crystal	symmetry	case	method	remark	result
pristine Pt(111) surface	-	reaction Cl* + H* → HCl (ligand's removal by adsorbed hydrogen; following HCl → Cl* + H*), 1.07 nm² surface cell	r2SCAN+rVV10	not checked against measurements; its electronic state is in doubt	reaction energy to the separated products 1.26 eV; reaction energy, final state = products on the surface before desorption 0.91 eV; E$_{des}$ (product) 0.35 eV
amorphous In-Ga-Zn oxide (In:Ga:Zn = 2:3:1)	-	O atom (bonded to 1 In, 1 Ga and 2 Zn; to 1 In, 1 Ga and 1 Zn without the defect; 3.96 Å from the defect) at interstitial H (charge +1; as a hydroxyl; nearest metals Ga at 2.3 Å, In at 2.6 Å, In at 2.7 Å, In at 2.9 Å and In at 2.9 Å)	LAK on r2SCAN geometries	such values missed their lab check; a learned potential made the glass	¹⁷O NMR quadrupolar coupling parameter C_Q -2.26 MHz
the gas-phase protolysis B(CH3)3 + HBr → BBr(CH3)2 + CH4	-	-	PW6B95-D3(BJ)//ωB97X-D3(BJ)	the same calculation in ωB97M-V missed its lab check on activation energies	ΔH‡(298 K) relative to separated reactants on the singlet surface 62.6 kJ mol⁻¹
amorphous In-Ga-Zn oxide (In:Ga:Zn = 2:1:3)	-	O atom (neighbours Zn at 1.90 Å (which has 4 O), Ga at 1.92 Å (4 O), Zn at 1.96 Å (4 O), In at 2.27 Å (6 O); 2.8 Å from the defect) at an O vacancy (charge +2; the missing O was bonded to 2 In and 1 Zn; nearest metals Zn at 2.4 Å, Zn at 2.6 Å, In at 2.7 Å, In at 3.0 Å and In at 3.1 Å)	r2SCAN meta-GGA	such values missed their lab check; a learned potential made the glass	¹⁷O NMR quadrupolar coupling parameter C_Q -2.00 MHz; EFG tensor asymmetry 0.81
GeSe$_2$ (amorphous)	-	reaction Ge-Se + HBr → Ge-Br + H-Se of one molecule with one Ge-Se bond, at one 2.51 Å bond picked as typical, with the attacked Ge bonded to 3 Se and 1 Ge, and the leaving Se to 3 Ge at angles of 105° and 111° to the bond	r2SCAN+rVV10	a learned potential made the glass	theoretical gamma-point energy gap of the simulation cell before exposure to the molecule 1.04 eV; theoretical Γ-point electronic gap of the cell in the initial state (molecule in place, not yet reacted) 1.04 eV; theoretical cell bandgap at the Γ point after the reaction 1.05 eV
clean tantalum (110) surface	-	ordered monolayer of the amine C4H11N (R-NH2 → RNH2*, R = butyl), coverage 5.21 molecules nm⁻², 2 per surface cell	BEEF-vdW on rev-vdW-DF2 geometries	not checked against measurements	per-molecule reaction energy ΔE$_r$ (from the uncoated surface and gaseous reactant, ΔE$_r$ < 0 favorable) -0.83 eV; bare-surface work function Φ$_0$ 5.01 eV
interstitial H near the interface of ZrO$_2$/SiO$_2$ on Si(001)	-	2.7 Å inside a-SiO$_2$, from interface 3, the second interface of SiO$_2$ with ZrO$_2$, bonded to 1 O in the +1 charge state and to 1 Si in the -1 state	HSE06 hybrid DFT	one site in one model; this method missed its lab check	energy of the +1/-1 charge transition level above the valence-band maximum of silicon 0.74 eV; distance of the (+1/-1) trap level below E$_C$ of Si 0.39 eV; (+1/-1) charge transition level above the VBM of amorphous ZrO$_2$ 4.04 eV; thermodynamic transition level (+1/-1), energy below the conduction band minimum of amorphous ZrO$_2$ 1.03 eV; (+1/-1) charge transition level above the VBM of amorphous SiO$_2$ 4.55 eV; thermodynamic transition level (+1/-1), energy below the conduction band minimum of amorphous SiO$_2$ 2.92 eV
fluorine-assisted activation H$_2$* + F* → HF* + H* on Rh(111) precovered with 11.9 F per nm²	-	surface cell area 1.01 nm²	rev-vdW-DF2	this method missed its lab check on clean surfaces' barriers	transition-state energy relative to the separately adsorbed reactants 0.24 eV
corundum (Al$_2$O$_3$)	-	Mg-Zn pair (Mg$_\text{Al}$–Zn$_\text{Al}$), charge -1, spin 1/2, about C1 symmetry, nucleus: O with 3 Al at 1.83 to 1.94 Å and 1 Zn at 1.92 Å, 3.92 Å from the atom with the most spin	r2SCAN on HSE06 geometries	HSE06, which gave the structure, may spread the hole too far	electric quadrupole interaction constant eQV_zz/h of O-17 2.69 MHz; atomic spin population (Voronoi partitioning) 0.092 electrons
amorphous As2Se3	-	reaction As-As + HF → As-F + H-As of one molecule with one As-As bond, at one 2.51 Å bond picked as typical, with the attacked As bonded to 2 Se and 1 As, and the leaving As to 2 Se and 1 As at angles of 94° and 101° to the bond	r2SCAN on r2SCAN+rVV10 geometries	not checked against measurements; a learned potential made the glass	insertion energy of the intact molecule from the gas phase to a site beside the bond in the empty glass -0.15 eV
bare Ir(111) surface	-	surface Ir atom (bonded to 9 Ir, and to Ru of the adsorbate; 0.1 Å above the adsorbate-free surface's top heavy atom) beside the adsorbed product of the step RuO4 → RuO3* + O*, coverage 0.98 × 10¹⁴ cm⁻²	r2SCAN+rVV10	the product may have lower forms	Ir-Ir bond length (min) 2.67 Å; longest Ir–Ir bond length 2.82 Å; surface–adsorbate Ir–Ru bond length 2.52 Å
amorphous phase of In-Ga-Zn-O with 1:3:6 cation stoichiometry	-	O atom (bonded to 2 Ga and 1 Zn; 2.91 Å from the defect) at an O vacancy holding two H (charge +2; as one H on metal and a hydroxyl; the missing O was bonded to 1 Ga and 3 Zn; nearest metals Ga at 1.6 Å, Zn at 2.1 Å, Zn at 2.1 Å, Zn at 2.6 Å and In at 3.4 Å)	HSE06 on r2SCAN geometries	such values missed their lab check; a learned potential made the glass	¹⁷O NMR quadrupolar coupling parameter C_Q 4.98 MHz
short-circuited IrO$_2$(100)/Hf$_{0.5}$Zr$_{0.5}$O$_2$(001)/IrO$_2$(100) capacitor with a polar Pca2_1 film and O-terminated electrodes	-	8 cation planes thick, ordered alloy, rutile IrO2 strained to fit the film, abrupt single-domain model, polarization counted from cubic fluorite, with 1/2 O added and 1/2 H added for each outermost cation at its top interface, at the top electrode	LDA on r2SCAN+rVV10 geometries	the same calculation in r2SCAN+rVV10 missed its lab check; sensitive to spin; includes any change in the interface's bonding	electron barrier change ΔΦ$_n$ upon polarization switching (away from the electrode minus toward it) 0.08 eV
F$_2$ on clean Cu(100)	-	coverage 0.99 per nm², reacted: split into 2 × F (on Cu), 1 F-F bond opened	rev-vdW-DF2	-	length of the shortest adsorbate-to-surface F-Cu bond 1.96 Å
Si$_4$O$_5$N$_2$ (amorphous)	-	reaction Si-O + HBr → Si-Br + H-O of one molecule with one Si-O bond, single typical site: bond length 1.64 Å, Si under attack with 3 O and 1 N neighbors, departing O with 2 Si neighbors and a bond angle of 117°	r2SCAN+rVV10	a learned potential made the glass	change in zero-point energy on forming the prereaction complex from the gas-phase molecule and the empty glass 0.07 eV; ZPVE contribution to the reaction energy ΔE$_r$ (w.r.t. the gas-phase reactant and guest-free glass) 0.15 eV
hexagonal GaN	-	B-O pair (B$_\text{Ga}$–O$_\text{N}$), charge +1, Cs symmetry, local vibrational mode: the 3rd highest of 10, mostly of atoms other than the defect's B and O	HSE06 at r2SCAN's lattice	-	harmonic vibrational frequency 810 cm^-1
gaseous TaMeCl	-	name: chloro(methyl)tantalum	G0W0@ωB97X-D3(BJ)//ωB97X-D3(BJ)	not checked against measurements; a ground state's spin is unsure	ionisation energy of occupied level 7, counted from the highest, degenerate levels grouped 21.9 eV; ionisation energy of occupied level 8, counted from the highest, degenerate levels grouped 24.4 eV
6-atom Ni cluster on the β-Si$_3$N$_4$(10$\bar{1}$0) surface terminated by 4.5 NH$_2$ and 4.5 NH per nm²	-	most stable isomer lying flat on the surface	r2SCAN+rVV10	the flat form isn't level	r$_{min}$(Ni-Ni) within the cluster 2.21 Å; closest contact with a surface N atom 1.98 Å; total Bader charge of the cluster -0.07 e; total Hirshfeld spin moment of the cluster 4.2 μ_B; cluster–support adhesion energy, E$_{adh}$ (gas-phase cluster fixed in the adsorbed geometry as reference, positive for binding) 4.41 eV
Si(111):H with one H per top Si	-	etch step OH(g) → OH (on its neighbour Si and a further Si), with the surface's Si-Si parted (the first reaction of OH• near the Si-Si back bond of (*Si)2Si(OH)2; once the site has reacted with 1 H2O), 1.15 nm² surface cell	r2SCAN+rVV10	its electronic state is in doubt	zero-point correction to the activation barrier (from an intermediate) 0.00 eV; ΔZPE of the transition state relative to the separated reactants 0.14 eV; zero-point energy correction to the reaction energy, from separated reactants to product 0.17 eV
hexagonal TaN	P$\bar{6}$m2, #187	free-standing (11$\bar{2}$0) slab, 2.94 nm thick,, 20-atomic-layer film with current flowing along [1$\bar{1}$00] at 300 K	r2SCAN meta-GGA	not checked against measurements; magnetic here, unlike the bulk, perhaps spuriously	G$_{ball}$/W (ΔE$_F$ = -0.2 eV) 4.76 G₀/nm; G$_{ball}$/W (ΔE$_F$ = -0.1 eV) 3.87 G₀/nm; G$_{ball}$/W (ΔE$_F$ = +0.1 eV) 2.86 G₀/nm; G$_{ball}$/W (ΔE$_F$ = +0.2 eV) 2.99 G₀/nm
amorphous phase of In-Ga-Zn-O with 10:1:1 cation stoichiometry	-	O atom (bonded to 3 In and 1 Ga at 1.99 to 2.48 Å), sample 6, generated by quenching, no defect introduced	HSE06 on r2SCAN geometries	such values missed their lab check; a learned potential made the glass; the sign means little, as η is near 1	¹⁷O NMR quadrupolar coupling parameter C_Q -3.15 MHz
monoclinic ZrO$_2$	P2$_1$/c, #14	N-for-O substitution, 4e Wyckoff site, 3 Zr + 1 O neighbours, mean distance 2.21 Å, chemical potentials set to the elemental phases	HSE06 hybrid DFT	not checked against measurements	formation energy (charge +3, Fermi level at VBM) 0.16 eV
Ru(0001) with a (2×2) O adlayer at quarter-monolayer coverage in hcp hollows	-	band of the antisymmetric C-H stretch of CH3 bonded to N (the lower in wavenumber of 2 such; 4 modes per cell) at the reacting site after the step Ti(NMe2)4 → Ti(NMe2)3* + NMe2*, cell area 1.0 nm²	r2SCAN+rVV10	such values missed their lab check in r2SCAN+rVV10; the product may have lower forms	harmonic vibrational frequency (intensity-weighted average) 2971 cm^-1; Morse-estimated fundamental ν$_{01}$ 2840 cm^-1; ω$_{harm}$ (D in place of H) 2198 cm^-1
hexagonal SiC	P6$_3$mc, #186	cleavage along the (10$\bar{1}$0) plane, 6H polytype, a cut that shares one atomic plane's atoms between the two sides, with Si and C outermost on both sides	r2SCAN meta-GGA	-	longitudinal elastic constant normal to the plane 525 GPa